According to SevenNet-0 (machine-learned potential), ScInSi2O7 (C2) (under +3% shear between [010] and [001]) has a strain energy of 2.722 meV per atom and a shearing stress (τ) of 2.392 GPa.

At the PBEsol level, Co2InSb (P21) (uniaxial [001] strain of -0.75%) shows a strain energy of 0.380 meV per atom and a σ_uniaxial (tensile > 0) of -1.054 GPa.

According to PBEsol, paraelectric LiNbO3 (R-3c) (-1.5% biaxial strain in the (11-20) plane, other dimensions held) has a strain energy of 6.362 meV per atom and a direction-averaged in-plane stress σip (positive for tension) of -5.987 GPa.

At the MACE-MPA-0 (machine-learned potential) level, HgZnSSe (P3m1) (biaxial ε∥ = -3.6%, (10-10) plane) shows a strain energy of 17.49 meV per atom and a direction-averaged in-plane stress σip (positive for tension) of -3.090 GPa.

At the SevenNet-l3i5+D3(BJ) (machine-learned potential) level, BiSbTe2 (P3m1) (biaxial ε∥ = +2.4%, (0001) plane) shows a strain energy of 5.140 meV per atom and a direction-averaged in-plane stress σip (positive for tension) of 1.042 GPa.

According to LDA, cubic perovskite BaZrO3 (uniaxial ε_[111] = +1.6%, ε⊥ = 0) has a strain energy of 3.051 meV per atom and a σ_uniaxial (tensile > 0) of 4.520 GPa.

According to PBEsol, MgGeN2 (P3m1) (under +2.25% shear between [1-100] and [0001]) has a strain energy of 1.040 meV per atom and a shearing stress (τ) of 1.238 GPa.

According to PET-OMAD-S (machine-learned potential), InGa2Bi3 (P3m1) (+2.25% biaxial strain in the (10-10) plane) has a strain energy of 6.329 meV per atom and a direction-averaged in-plane stress σip (positive for tension) of 1.349 GPa.

According to revPBE+D3(BJ), chalcopyrite CuGaSe2 (uniaxial [110] strain of +0.5%) has a strain energy of 0.039 meV per atom and a σ_uniaxial (tensile > 0) of 0.404 GPa.

At the SevenNet-l3i5 (machine-learned potential) level, PtCoGeSi (Pmc21) (uniaxial [100] strain of -4.5%) shows a strain energy of 4.935 meV per atom and a σ_uniaxial (tensile > 0) of -2.304 GPa.

At the PBE level, HfZrMo2N4 (P-6m2) (biaxial ε∥ = +2%, (0001) plane) shows a strain energy of 14.83 meV per atom and a direction-averaged in-plane stress σip (positive for tension) of 10.60 GPa.

According to PET-MAD-S 1.6 (machine-learned potential), WMoAgAl5 (P4/mmm) (biaxial ε∥ = +2.4%, (100) plane) has a strain energy of 10.47 meV per atom and a direction-averaged in-plane stress σip (positive for tension) of 4.277 GPa.

According to PET-OMat-S (machine-learned potential), Si6GeSn5 (Cm) (under +4.5% shear between [010] and [001]) has a strain energy of 4.218 meV per atom and a shearing stress (τ) of 1.053 GPa.

According to SevenNet-l3i5 (machine-learned potential), Co3Ni2Si10 (Immm) (biaxial ε∥ = +1.5%, (001) plane) has a strain energy of 3.449 meV per atom and a direction-averaged in-plane stress σip (positive for tension) of 2.727 GPa.

According to PET-OMAD-S (machine-learned potential), NbZrTi2Si4 (Pmmm) (uniaxial [001] strain of +0.8%) has a strain energy of 0.490 meV per atom and a σ_uniaxial (tensile > 0) of 1.275 GPa.

According to PET-OMat-S (machine-learned potential), Ru2Ir2Co (R3m) (+4.5% uniaxial strain along [0001], other dimensions held) has a strain energy of 41.39 meV per atom and a σ_uniaxial (tensile > 0) of 20.18 GPa.

According to GFN1-xTB (tight binding), HfTi2V3N6 (C2/m) (uniaxial [001] strain of +1%) (remark: doubtful: it relaxed to a cell whose proportions differ from the given one's by over 8%) has a strain energy of 0.795 meV per atom and a σ_uniaxial (tensile > 0) of 2.482 GPa.

According to MACE-MPA-0 (machine-learned potential), Nb4CN3 (Cmmm) (under +1.5% shear between [001] and [100]) has a strain energy of 0.179 meV per atom and a shearing stress (τ) of 0.807 GPa.

According to PBEsol, La2GaAl2As (Imm2) (+0.8% biaxial strain in the (001) plane) has a strain energy of 1.072 meV per atom and a direction-averaged in-plane stress σip (positive for tension) of 0.953 GPa.

According to PBEsol, Ti2N2O (Cmc21) (biaxial ε∥ = -3%, (100) plane) has a strain energy of 10.10 meV per atom and a direction-averaged in-plane stress σip (positive for tension) of -2.865 GPa.

At the PET-OMat-S (machine-learned potential) level, TiRuO4 (Cmmm) (biaxial ε∥ = -3%, (100) plane) shows a strain energy of 37.15 meV per atom and a direction-averaged in-plane stress σip (positive for tension) of -19.62 GPa.

According to HSEsol, TiHf2O6 (C222) (under +2.4% shear between [100] and [010]) (remark: doubtful: it includes the strain energy of another functional's geometry) has a strain energy of 0.770 meV per atom.

At the PET-OMAD-S (machine-learned potential) level, SnGeO4 (Pmn21) (under +3.38% shear between [001] and [100]) shows a strain energy of 3.743 meV per atom and a shearing stress (τ) of 3.302 GPa.

At the LDA level, an isolated sheet of WMoS4 (strained -1% along both in-plane axes) shows a strain energy of 3.266 meV per atom and an average in-plane stress σ2D (+ tensile, − compressive) of -1.901 N/m.